Computed values

r²SCAN+rVV10 run on metal-ferroelectric-metal stack of (001)-oriented P4mm PbZr0.5Ti0.5O3 and Rh(001) electrodes at zero bias, 17 cation planes thick, ending in (Zr,Ti)O2, ordered alloy, fcc Rh strained to fit the film, abrupt single-domain model (remark: not checked against measurements) finished: mean out-of-plane polar shift between the cation and anion sublattices in the bulk = 0.42 Å